DFT results

r2SCAN meta-GGA gives orthorhombic Zr3Pd (space group Cmcm) an average volume per atom of 21.2 Å³ per atom.
r2SCAN meta-GGA predicts that trigonal LiCoPd2Be14 (space group P3m1) has an average volume per atom of 8.8 Å³ per atom.
r2SCAN meta-GGA predicts that orthorhombic Ti5HgB8 (space group Pmmm) has an average volume per atom of 9.9 Å³ per atom.
HSE06 hybrid DFT gives trigonal AgAlP2Se3S3 (space group P-3) an average volume per atom of 24.8 Å³ per atom.